V₃GaCoSe₈ [R3m] by DFT (r2SCAN) → energy separation to the next valence band of the same spin 0.00 eV
Co₃NiPbO₈ [C2/m] by r2SCAN+U → energy separation to the next valence band of the same spin 0.22 eV
Pu₂CeN₄ [Fd3̄m] by DFT (r2SCAN) → energy separation to the next valence band of the same spin 0.05 eV
ULa₃K₃Se₈ [R3̄m] by r2SCAN+rVV10 → energy separation to the next valence band of the same spin 0.03 eV
Ta₂CrO₅N [P1] by r2SCAN+U → energy separation to the next valence band of the same spin 0.31 eV
PuCuBaTe₃ [Cmcm] by r2SCAN+rVV10 → energy separation to the next valence band of the same spin 0.34 eV
HfMnLi₂O₄ [I4̄m2] by r2SCAN+U → energy separation to the next valence band of the same spin 0.62 eV
Co₂ZnF₆ [P3̄1m] by r2SCAN+U → energy separation to the next valence band of the same spin 0.00 eV
SrCo₂FeP₃O₁₂ [Imma] by r2SCAN+U → energy separation to the next valence band of the same spin 0.00 eV
Mo₂P₃O₁₂ [P1̄] by r2SCAN+U → energy separation to the next valence band of the same spin 0.00 eV
SnNpNa₂Se₄ [P2/m] by r2SCAN+rVV10 → energy separation to the next valence band of the same spin 0.07 eV
MnTlLiI₄ [I4̄] by r2SCAN+U+rVV10 → energy separation to the next valence band of the same spin 0.25 eV
MnMgLi₂Br₆ [R3] by r2SCAN+U → energy separation to the next valence band of the same spin 0.00 eV
VAcCsS₄ [P2₁/m] by r2SCAN+rVV10 → energy separation to the next valence band of the same spin 0.03 eV
FeTi2O5 [Cmcm] by r2SCAN+U → energy separation to the next valence band of the same spin 0.00 eV
TiMnRbSe₃ [P2₁/m] by r2SCAN+rVV10 → energy separation to the next valence band of the same spin 0.12 eV